Simulation summary

r2SCAN+rVV10 gives Pnnm CuSe$_2$(001) on an I4$_1$/amd YVO$_4$(110) substrate (remark: this method failed a lab check: work of separation) a work of separation (WoS) of 0.518 J m⁻².